Simulation summary

According to DFT-r2SCAN, the (11-2) facet of BFeSi (space group C2/m) has a surface energy per unit area of 1.99 J m-2.
According to r²SCAN+D4, the (104) facet of Ge2H2Si5 (space group Aem2) (remark: may be polar) has a surface energy per unit area of 1.13 J m-2.
At the DFT-r2SCAN level, the (01-12) facet of Ba4Ge19Zn4 (space group R3c) (remark: perhaps lowered by a distortion) shows a surface energy per unit area of 0.76 J m-2.
According to DFT-r2SCAN, the (2-1-11) facet of AgSe6Ti3 (space group P-31m) has a surface energy per unit area of 0.31 J m-2.